Computed values

## amorphous Al54Mg24Si17B5 oxide
r2SCAN+rVV10 results
remark: a learned potential made the glass
ion-clamped dielectric constant: 2.65
ε_static: 7.52

## a-Si₀.₆₂Y₀.₃₈Ox
r2SCAN+rVV10 results
remark: a learned potential made the glass
ion-clamped dielectric constant: 2.87
ε_static: 9.32

## a-Al₀.₅₉Zr₀.₄₁Ox
r2SCAN+rVV10 results
remark: a learned potential made the glass
ion-clamped dielectric constant: 3.72
ε_static: 16.1

## amorphous Ge29Sb20Se51
r2SCAN+rVV10 results
remark: a learned potential made the glass
ion-clamped dielectric constant: 11.7
ε_static: 24.8

## a-TaLuOx (Ta:Lu = 93:7)
r2SCAN+rVV10 results
remark: a learned potential made the glass
ion-clamped dielectric constant: 4.28
ε_static: 18.5

## amorphous La69Hf18Si13 oxide
r2SCAN+rVV10 results
remark: a learned potential made the glass
ion-clamped dielectric constant: 4.05
ε_static: 22.6

## amorphous Si69Zr24B7 oxide
r2SCAN+rVV10 results
remark: a learned potential made the glass; the cells have voids
ion-clamped dielectric constant: 2.54
ε_static: 5.89

## a-Si₀.₆₃Al₀.₂₇B₀.₁Ox
r2SCAN+rVV10 results
remark: a learned potential made the glass
ion-clamped dielectric constant: 2.26
ε_static: 4.59